Computed values

Q: What does DFT-r2SCAN give for a freestanding (111) thin film (t = 0.66 nm) of rhodium (space group Fm-3m) (3 atomic layers, with 8 F atoms/nm² adsorbed in an ordered layer on the top face)?
A: The separation of atomic planes 1 and 2 from the top after relaxation is 2.116 Å and the separation of atomic planes 2 and 3 from the top after relaxation is 2.155 Å.

Task: estimate the DFT-PBEsol result for Ga substituting for Mo in molybdenum disilicide (space group I4/mmm) (remark: not checked against measurements; may not be converged with the cell's size).
Answer: relative formation energy of Ga (most stable site = 0) under extreme Mo-rich conditions, at which a native defect forms at no energy cost 7.63 eV, relative formation energy of Ga (most stable site = 0) under extreme Si-rich conditions, at which a native defect forms at no energy cost 0.00 eV and formation energy relative to the most stable Ga site, at the midpoint of the chemical potential range 3.32 eV

Task: estimate the optB88-vdW//rev-vdW-DF2 result for the reaction Al(N(CH3)2)(acac)* → Al(acac)* + N(CH3)2* on Al/Ni-terminated NiAl(110) (acac: acetylacetonate) (remark: this method puts whole depositions too far uphill).
Answer: surface reaction energy ΔE, each adsorbate in its own cell 1.08 eV

Task: estimate the rev-vdW-DF2 result for Rh2P (space group Fm-3m) (remark: not checked against measurements).
Answer: harmonic formation enthalpy at 298 K relative to solid Rh and black P -0.720 eV/atom

Q: What does DFT-HSE06 give for Mn substituting for Si in sinoite (disilicon dinitride oxide) (in its lowest form at each charge) (remark: not checked against measurements)?
A: The (0/1-) charge transition level above the VBM is 2.11 eV, the linear pressure coefficient of ε(0/-1) − E_VBM is 38 meV/GPa and the pressure dependence of the (0/-1) level depth below EC, d(EC − ET)/dP is 20 meV/GPa.

Q: What does DFT-HSE06 give for interstitial oxygen near the interface between amorphous HfO2 and the underlying amorphous InGaZnO4 (1.4 Å into the amorphous InGaZnO4 from interface 1, bonded to 1 O at charge +2, bonded to 1 Ga + 3 Zn at charge -2) (remark: one site in one model; the defect moves or rebonds away from this site)?
A: The total spin magnetization in charge state -2 is 0.00 μB, the shortest interatomic distance from the O atom to a bonded neighbour, Ga, charge state -2 is 1.815 Å and the IAO charge of the O atom, charge state -2 is -1.13 e.

Q: What does RPBE//rev-vdW-DF2 give for breakdown of NH2NH already adsorbed on molybdenum (321) into NH2* and NH*?
A: The activation energy from the adsorbed reactant is 0.48 eV.

Task: estimate the ωB97M-V//ωB97X-D3(BJ) result for gas-phase elimination of an atomic bromine anion from TiBr4⁻ to leave TiBr3 (remark: not checked against measurements; unsure, as CCSD(T) disagrees).
Answer: E_diss at 0 K 2.89 eV

Q: What does B3LYP-D4/C-PCM with no outer waters give for aqueous [MoO2(HPO4)(OH)(H2O)2]⁻ (distorted octahedral, singlet, ligand bound by 1 phosphoryl O, protonated at phosphoryl O; ligand, in any protonation state: phosphate)?
A: The bond length from Mo to the ligand's phosphoryl O is 1.965 Å, the Mo–O(oxido) bond length is 1.705 Å, the d(Mo–OH) is 1.920 Å, the shortest Mo–O(water) distance is 2.358 Å and the greatest molybdenum–oxygen bond length to an aqua ligand is 2.378 Å.

Task: estimate the DFT-PBEsol result for the band of the C-C stretch of CH3 bonded to C (mixed with the rock of CH3 bonded to C; N-C stretch of CH3 bonded to N; the higher in wavenumber of 2 such; one mode per cell) at the reacting site after the step Hf(NEtMe)4 → Hf(NEtMe)3* + NEtMe* on β-Si3N4(0001) with no adsorbed species (1.5 nm² cell) (remark: not checked against measurements; the product may have lower forms).
Answer: out-of-plane IR intensity per cell 1.1 km/mol

Task: estimate the HSE06-D3(BJ)//r²SCAN+rVV10 result for the reaction MoOCl4 → MoOCl2* + Cl* + Cl* (in which further bonds part too, opening one of the surface's Si-O bonds) on dried amorphous SiO2 with 1.4 × 10¹⁴ free OH/cm² and strained, exposed surface Si (1.45 nm² cell) (remark: not checked against measurements; one patch of a glass that a learned potential made; other bonds change too; the slab has a lower form).
Answer: energy of the adsorbed products relative to the separated reactants -3.96 eV

Q: What does one-shot HSE06 on r²SCAN+rVV10 orbitals and geometries give for a free-standing (-111) film of 5 cation layers cut from monoclinic (P21/c) Hf0.5Zr0.5O2 (Hf and Zr in alternate planes, with 3 HCl taken up on each face per 44 Å² cell) (remark: not checked against measurements)?
A: The surface energy σ (mean of both faces, relative to the crystal and free HCl at 0 K) is -0.21 J m-2, the relative energy (references: bulk monoclinic P21/c and free HCl, 0 K) is -58.8 meV per cation and the integral adsorption energy per HCl, starting from the uncovered film (negative for exothermic uptake) is -1.186 eV.

Q: What does ωB97M-V//ωB97X-D3(BJ) give for the gas-phase ion-pair formation e⁻ + AlMe3(NCMe) → AlMe3⁻ + MeCN⁺ + e⁻ (NCMe: acetonitrile) (remark: not checked against measurements)?
A: The minimum energy thermochemically required for the reaction at 0 K is 12.76 eV.

Q: What does rev-vdW-DF2 with HSE06 band edges give for Ir on Si's site in 4H-SiC (space group P63mc) (on the 2b site with 4 C neighbours at a mean 1.89 Å, with the pure elements as reservoirs) (remark: not checked against measurements)?
A: The formation energy (EF = Eg/2) is 4.51 eV and the preferred defect charge q with the electron chemical potential at mid-gap is 1 e.

Task: estimate the B2GP-PLYP-D3(BJ)//ωB97X-D3(BJ) result for the unimolecular decomposition of Si(O)HBr(g) to SiHBr(g) and O(g) (remark: not checked against measurements).
Answer: D_0 6.02 eV

Task: estimate the DFT-r2SCAN result for V migration by the vacancy mechanism in Al (space group Fm-3m) (path: the lowest for long-range travel, on Al's site, paired with a vacancy of Al).
Answer: migration barrier Em 1.81 eV

Q: What does r²SCAN + a Boltzmann size-effect model give for LuPd2Si2 (space group I4/mmm) ((101) top surface, current along [010], single crystal with fully diffuse surfaces) (remark: not checked against measurements; its bulk resistivity comes from a calculation that missed its lab check)?
A: The thin-film resistivity at 295 K and 5 nm thickness is 39.4 μΩ·cm, the thin-film resistivity at 295 K and 10 nm thickness is 30.5 μΩ·cm and the thin-film resistivity at 295 K and 20 nm thickness is 26.0 μΩ·cm.

Task: estimate the r²SCAN+rVV10 result for polar o-HfO2 with 3.12% of the cations replaced by Mn and 1.56% of the O sites left vacant as compensation (stress-free, one quasi-random Hf31MnO63 cell).
Answer: effective coordination number of Mn 5.6, mean bond length around Mn 2.162 Å, effective coordination number of Hf 6.7, mean bond length around Hf 2.128 Å, effective coordination number of O 3.4 and mean bond length around O 2.128 Å

Q: What does optB88-vdW//rev-vdW-DF2 give for the fragmentation CH3CH(a) → CH3(a) + CH(a) on (10-11)-oriented ε-TaN with nitrogen termination (remark: not checked against measurements)?
A: The surface reaction energy ΔE, each adsorbate in its own cell is -0.71 eV.

Q: What does transition-state theory on optB88-vdW//r²SCAN+rVV10 give for the reaction [C5H14NSi]* + AlMe2(OiPr) → Me* + [C5H14NSi]AlMe(OiPr)* (AlMe2(OiPr) = isopropoxodimethylaluminium) at a full inhibitor layer of (dimethylamino)trimethylsilane (bound by SiMe3(NMe2) → SiC5H14N* + ½ H2; 2.0 per nm²) on W (110), bare (1.48 nm² cell, gas at 10 Pa) (remark: not checked against measurements; no saddle was found; other bonds change too; the product can fall back, so it assumes a further step that takes 1 s; the products lie above the transition state; with estimated vibrations)?
A: The lg(r_net / s⁻¹) per site, competing pathways excluded, T = 150 °C is -11.3, the lg(r_net / s⁻¹) per site, competing pathways excluded, T = 250 °C is -12.2 and the lg(r_net / s⁻¹) per site, competing pathways excluded, T = 350 °C is -12.7.

Q: What does rev-vdW-DF2 give for the reaction SiI3N(CH3)2* → SiI2N(CH3)2* + I* on Si-terminated TiSi(210) (axes b < c < a)?
A: The transition-state Si–I bond length for the bond being broken is 2.69 Å, the ν_imag of the transition state (magnitude, slab frozen) is 29 cm-1, the net atomic Bader charges summed over the adsorbate in the transition state is -0.33 e and the zero-point energy contribution to the forward activation barrier is -0.03 eV.

Q: What does r²SCAN+rVV10 give for layered perovskite Sr2TiO4 (Ruddlesden-Popper type) with Hf occupying 2 of the Ti sites in every 4 formula units (lowest arrangement found, stress-free, space group P21/c) (remark: not checked against measurements)?
A: The effective coordination number of Hf is 6, the maximum Hf displacement from the ideal position is 0.00 Å, the mean bond distance around Ti is 1.956 Å, the shortest bond distance involving titanium is 1.937 Å, the effective coordination number of Ti is 6 and the maximum Ti displacement from the ideal position is 0.00 Å.

Task: estimate the DFT-r2SCAN result for titanium segregated at the Ru(0001)∥N-terminated wz-AlN(000-1) coincidence interface (one solute atom per 0.76 nm², matched at 4:3 surface cells, rotated by 30°, AlN strained by 0.5% and 0.5%) (remark: this method missed its lab check; an idealized interface, with no sites tried inside the AlN).
Answer: Rice-Wang ΔW_sep per solute, solute retained on the cleaved Ru surface (< 0 embrittling) 1.34 eV and change in ideal work of separation per area, solute remaining on the Ru surface 0.28 J m-2

Q: What does RPA@PBEsol//r²SCAN+rVV10 give for AlMe2Cl adsorbed on hydroxylated anatase TiO2(001), with 4.7 terminal OH per nm² (coverage 0.78 per nm², intact) (remark: not checked against measurements; the real surface's reconstruction is left out; counts from the monomer, though the vapour can be largely dimers; at best metastable, as a reacted form is lower in r2SCAN+rVV10)?
A: The adsorption energy E_ads (negative = exothermic) is -1.50 eV.